the gas-phase dissociative electron attachment e⁻ + Sb(SiMe3) → Sb + SiMe3⁻ was studied in ωB97M-V//ωB97X-D3(BJ) (remark: not checked against measurements), where its thermodynamic energy threshold E_thr at 0 K equals 1.47 eV.